First-principles data

* Mo2 Nb1 O8 W1 (P1, #1): PBE+D3(BJ) avg. distance from Nb to its 6 NNs 2.069 Å
* C1 Hf2 N4 Nb1 Ta2 (Cm, #8): DFT (PBEsol) avg. distance from Nb to its 6 NNs 2.256 Å, avg. distance from Ta to its 6 NNs 2.207 Å